Computed values

BH2Cl adsorbed on Ru(0001) by r2SCAN+rVV10//rev-vdW-DF2 (remark: the same calculation in rev-vdW-DF2 missed its lab check) => adsorption energy E_ads (negative = bound) -3.02 eV, formation energy relative to BH3(g), HCl(g) and H2(g) -3.96 eV
bare W(110), reaction Ru(chd)(CO)3 → C9H7O3Ru* + H* (by C-H scission; Ru(chd)(CO)3 = tricarbonyl(1,3-cyclohexadiene)ruthenium), 1.13 nm² cell by rev-vdW-DF2//r2SCAN+rVV10 (remark: not checked against measurements) => reaction energy from the separated reactants to the adsorbed products -4.90 eV